Simulation summary

With r²SCAN ΔSCF, we obtain for interstitial N in wurtzite GaN in P63mc (charge -1, atom: N with 1 N at 1.45 Å and 3 Ga at 1.84 to 2.27 Å, part of the defect) (remark: such values missed their lab check) a change in nitrogen 1s binding energy from its perfect-crystal value of -0.95 eV, an initial-state contribution to the N 1s core-level shift relative to the perfect crystal of -1.20 eV and a core-hole screening component of the nitrogen 1s XPS chemical shift vs. the defect-free crystal of 0.25 eV.

With HSE06 on r²SCAN geometries, we obtain for an O atom (bonded to 2 In and 1 Ga; 3.37 Å from the defect) at an O vacancy holding two H (charge +2; as one H on metal and a hydroxyl; the missing O was bonded to 3 In; nearest metals In at 1.9 Å, In at 2.1 Å, In at 2.3 Å, In at 3.1 Å and Ga at 3.3 Å) in amorphous In-Ga-Zn oxide (In:Ga:Zn = 2:1:1) (remark: such values missed their lab check; a learned potential made the glass) an electric quadrupole coupling constant C_Q of the O-17 nucleus of 4.70 MHz.

With r²SCAN, we obtain for an O atom (bonded to 1 Ga and 3 Zn; to 1 Ga and 2 Zn without the defect; 2.50 Å from the defect) at interstitial H (charge -1; as H on metal; nearest metals In at 1.9 Å, Zn at 2.1 Å, Ga at 2.1 Å, Zn at 2.3 Å and In at 3.1 Å) in InGaZnO$_4$ (amorphous) (remark: such values missed their lab check; a learned potential made the glass; usually not the lowest form at this charge) an electric quadrupole coupling constant C_Q of the O-17 nucleus of 3.84 MHz and an EFG asymmetry parameter η of 0.56.

Calculations on the band of the twist of GeH2 bonded to two Ge (mixed with the wag of GeH2 bonded to two Ge; 2 modes per cell) at the reacting site before the step H* + H* → H2(g) (with both atoms from the first of two neighbouring top atoms that aren't dimerised (GeH-H and GeH-H); each site atom also has an outer H) on Ge(001)-2x1 with a chemisorbed H layer (2.6 nm² surface cell) with r²SCAN+rVV10 yield a relative weight of the specified vibration in the band of 75 %.

Calculations on the gas-phase dissociation SiMe2(NiPr2) → SiMe(NiPr2) + CH3 with PBE0-D3(BJ)//ωB97X-D3(BJ) (remark: not checked against measurements) yield a bond dissociation energy at 0 K of 2.17 eV.

Calculations on the gas-phase ion-pair formation e⁻ + InMe2(CF3) → InMe(CF3)⁺ + CH3⁻ + e⁻ with B2GP-PLYP-D3(BJ)//ωB97X-D3(BJ) (remark: not checked against measurements) yield a 0 K thermochemical limit for the reaction of 9.46 eV.

With HSE06-D3(BJ)//r²SCAN+rVV10, we obtain for the reaction PH3(g) → PH2* + H* (dissociative adsorption) at facing atoms of two dimer rows (bare Si and bare Si) on clean Si(001) 2×1 (2.36 nm² supercell) (remark: not checked against measurements; a state with two lone dangling bonds may have a lower, spin-polarized form) a reaction energy relative to the separated reactants of -2.16 eV.

With RPBE on rescaled rev-vdW-DF2 geometries, we obtain for one B atom filling a single Co vacancy 0.9 Å beneath the Co/Si-terminated (100) facet of CoSi (optimized geometry has B off its nominal site) (remark: the same calculation in rev-vdW-DF2 missed its lab check on pure metals) an energy of the impurity at this site relative to the same kind of site 4.3 Å deep (negative means more stable here) of -0.91 eV.

Calculations on a T-phase (P42/nmc) ZrO$_2$ (001) film with 2 layers of metal ions and vacuum on both sides (indexed to lattice parameters 3.6, 3.6 and 5.2 Å, clean slab with relaxed in-plane lattice vectors, areas of the bulk-truncated slab) with HSE06 on r²SCAN+rVV10 geometries (remark: not checked against measurements; the k-mesh can miss a band edge) yield an ionisation energy (mean of both faces) of 9.37 eV, an electron affinity referenced to the mean vacuum level of the two surfaces of 3.15 eV and a calculated E$_{gap}$ (counting any surface states) of 6.2 eV.

With HSE06-D3(BJ)//r²SCAN+rVV10, we obtain for the reaction C5H7O2* + H* → Hacac at a full inhibitor layer of acetylacetone (enol) (bound by Hacac + OH* → C5H7O2* + H2O; 3.3 per nm²) on amorphous HfO$_2$ surface with an OH density of 6.7 nm⁻² (surface cell area 1.19 nm²) (remark: r2SCAN+rVV10 missed its lab check on layers' densities and losses; one patch of a glass that a learned potential made) an activation barrier of 1.54 eV, an energy change of reaction, with the products still adsorbed of 1.09 eV, a reaction energy to the separated products of 2.65 eV and a desorption energy of the gaseous by-product of 1.56 eV.

Calculations on the aqueous cleavage of the In-O bond of In(OH)2(H2O)-OSn(OH)3 (a cluster model of an oxide of In, Ga, Zn or Sn, such as IGZO or ITO) by oxalic acid (plus 3 explicit H2O, etchant conc. 1 M, route beginning with attachment of the incoming group to the metal) with ωB97M-V/SMD//B3LYP-D4 (remark: this method missed its lab check; no saddle was found, so a constrained structure stands in for it; includes the metal's uptake of water; the metal may hold too few waters; forms with a further bridge, which can be much lower, were left out) yield a TS2 electronic energy referenced to the free reactants (In-O bond-forming step) of -88.6 kJ/mol.

Calculations on the aqueous cleavage of the Si-N bond of Si(OH)3-NHSi(OH)3 (a cluster model of silicon nitride) by water (helped by H3PO4) (3 further explicit waters, etchant at 1 mol/L, associative path) with r²SCAN-D4/SMD//B3LYP-D4 (remark: this method missed its lab check) yield a Gibbs free energy of the reactant complex relative to the separated reactants at 25 °C of 6.6 kJ/mol, a G(TS1) − G(separated reactants) for Si–O formation at 25 °C of 35.9 kJ/mol, a G$_{rel}$ of the intermediate (adduct, 25 °C, separated reactants as reference) of 15.2 kJ/mol and a relative Gibbs energy of the post-reaction complex (25 °C, separated reactants as zero) of -54.0 kJ/mol.

With ωB97M-V//ωB97X-D3(BJ), we obtain for the gas-phase dissociative electron attachment e⁻ + ZrBr2 → ZrBr⁻ + Br (remark: not checked against measurements) a 0 K thermochemical limit for the reaction of 3.43 eV.

Calculations on the 5-cation-layer rutile (P42/mnm) TiO$_2$(001) slab in vacuum (uncovered surfaces) with PBEsol on r²SCAN+rVV10 geometries (remark: not checked against measurements) yield a surface energy γ (mean of both faces) of 1.7 J/m² and an abs. face-to-face vacuum-level offset of 0.00 eV.

With ωB97M-V/SMD//B3LYP-D4, we obtain for aqueous Hf–N bond cleavage by HF and H$_3$O⁺ in the Hf(OH)$_3$-NHHf(OH)$_3$ cluster model of an oxidized hafnium nitride surface (3 more waters included explicitly, 1 mol dm⁻³ etchant with its components already associated, metal first takes up the new ligand) (remark: this method missed its lab check; rough, as its top isn't a saddle; the metal has fewer neighbors than in many solids, so may react far more easily than its film; the metal may hold too few waters; ωB97M-V's barriers on metals are below measured ones; forms with a further bridge, which can be much lower, were left out) a gas-phase electronic contribution to ΔG‡ at 25 °C of 68.9 kJ/mol, a ΔΔG‡_solv (continuum model, 25 °C) of 6.0 kJ/mol, a contribution of the zero-point energy change to the free energy of activation at 25 °C of -7.2 kJ/mol, a thermal enthalpy term in the activation free energy at 25 °C of -0.9 kJ/mol and an entropic contribution (−TΔS‡) to the Gibbs free energy of activation at 25 °C of 1.8 kJ/mol.

Calculations on the gas-phase ion-pair formation e⁻ + VO(OiPr)2 → VO(OiPr)⁻ + OiPr⁺ (rearranged) + e⁻ with PBE0-D3(BJ)//ωB97X-D3(BJ) (remark: not checked against measurements) yield a 0 K thermochemical limit for the reaction of 8.51 eV.